Calculated properties

Crystal, Symmetry, Case, Method, Remark, Result
Sr2PdHg, Fm-3m, spin-orbit: if heavy, "Eliashberg theory (on r2SCAN's linear response, with PBEsol's spin-orbit correction)", -, "superconducting transition temperature from isotropic Eliashberg theory 0.1 K; r2SCAN superconducting critical temperature from the anisotropic Eliashberg equations with any spin–orbit coupling (SOC) correction applied 0.1 K; EPC constant λ 0.40; Allen-Dynes logarithmic average frequency ω_ln (r2SCAN, any SOC correction included) 6.0 meV; γ (r2SCAN, with SOC correction if any) 8.42 mJ/(mol K²); clean-limit London penetration depth (r2SCAN, with any spin-orbit correction) 49 nm"
BaAl2Sb2O7, R32, -, DD-r2SCANH with spin-orbit coupling, -, difference between the lowest direct and fundamental band gaps (E_dir − E_g) in DD-r2SCANH 0.36 eV
HgGeS, Pmmn, (001) surface, r2SCAN+rVV10, perhaps lowered by a distortion, surface energy per unit area 0.3 J/m2
Ca4Bi2O, I4/mmm, -, ensemble Monte Carlo (on r2SCAN's valleys corrected by HSE06), with imaginary phonons left out, relative decrease in electron velocity between the peak-velocity field and twice that field 32 %; peak electron drift velocity 1.28 10⁷ cm/s; field E at which electron v_d reaches 90% of v_max 57 kV/cm; electron drift mobility in the field direction from Monte Carlo simulation 230 cm²/Vs; field E_peak of maximum electron drift velocity 74 kV/cm; average carrier energy for electrons under a 300 kV/cm applied field 0.741 eV
Rb₂BaC₂O₆, #166, -, HSE, -, "computed smallest direct band-gap energy E_g,dir 5.35 eV"
L10-ordered GaMn, -, "wavelength: 633, thickness: 10", r²SCAN, -, "b* (yellowness/blueness) 3; chroma 3; fraction of incident solar radiation absorbed by a flat surface 43 %; T_vis (daylight, 10 nm thick film) 25 %; width of the photon-energy interval showing hyperbolic behaviour 0.00 eV; reflectivity difference ΔR between polarisations at λ = 633 nm 3 points"
Al₂MgSiN₄, #121, -, DD-RSH-CAM, -, computed band gap 5.5 eV
YSbS₃, #11, -, r2SCAN+D4, -, formation energy per atom -1.3 eV/atom
SrCa(O2)2, P4/mmm, -, r²SCAN, -, electronic contribution to the dielectric constant from r2SCAN 3.16
SrBa, #65, -, r²SCAN, -, transport spin polarisation P_t (negative for minority spin) 16 %; lowest plasma frequency ω_p along any direction 1.91 eV; largest principal plasma frequency 2.37 eV; ρλ figure of merit 47.5 10⁻¹⁶ Ω m²; ρ × λ (best axis) 36.2 10⁻¹⁶ Ω m²; resistivity scaling figure of merit ρ_0 × λ (worst axis) 58.0 10⁻¹⁶ Ω m²
BeZn₃S₄, #160, -, r2SCANh, -, low-frequency dielectric constant 8
rocksalt ScSe, #225, -, r²SCAN, -, "ρ_ph(300 K) along the best-conducting direction (r2SCAN, SOC-corrected where applicable) 55.80 uOhm cm"
Al₄Zn₂Na, #65, -, r²SCAN, -, V/N 18 Å3/atom
In₆Se₇, #11, -, r2SCAN+rVV10, -, formation energy per atom -0.6 eV/atom
Al₂Co₃Fe, #164, -, "r2SCAN, with independent particles", -, 193 nm k value of the film 1.91; Re(ñ) of the film at 193 nm 2.04; film thickness required to reach an optical density of 3 at 193 nm 55 nm
GaGd₃O(111) surface, #221, -, r²SCAN, -, electron work function 3.5 eV
AuK₂P(100) surface, #63, -, r²SCAN, -, surface energy per unit area 0.3 J/m2
NiMg₃O₄, #221, -, "HSE06, on the structure from r2SCAN", -, optical permittivity ε_opt 3.53
Ca2Pd4In3, Cmce, -, "r2SCAN, with independent particles", -, 365 nm k value of the film 2.14; Re(ñ) of the film at 365 nm 1.49
GdH₂Cl, #166, -, r2SCAN+rVV10, -, K_0 40 GPa
FeOCl, Pmmn, -, r2SCAN+U+rVV10, -, modulus of rigidity (G) 28 GPa; Young's modulus 70 GPa
Ga₂Ag₂SeS₃, #5, -, strained cells' stresses (r2SCAN), -, longitudinal modulus used as AMSET input 90 GPa
Nb₅Si₃(102) surface, #140, -, r²SCAN, -, electron work function 4.1 eV
Hf2ZrN4, Pnma, -, "r2SCAN with independent particles and HSE06's gap, at long wavelengths", -, zero-frequency birefringence at the independent-particle level 0.134; static refractive index in the independent-particle approximation 2.88